DFT results

crystal, symmetry, case, theory, result
Ag1 Sc1 Sr1 Te3, No. 11, -, WC, harmonic average of the effective mass of holes over crystal directions 0.254 m0
O9 Si4 Sr1, No. 188, -, r²SCAN, harmonic average of the effective mass of holes over crystal directions 1.983 m0; G_VRH 78.72 GPa; Hill Young's modulus EH 200.3 GPa; single-crystal elastic constant C11 235.6 GPa; single-crystal elastic constant C12 73.06 GPa
YbFCl, P4/nmm, at 3 GPa, PBEsol, harmonic average of the effective mass of holes over crystal directions 1.010 m0; optical transition energy (median) 10.41 eV
H4 K2 O10 S2 Sn1, No. 2, -, r²SCAN, harmonic average of the effective mass of holes over crystal directions 1.482 m0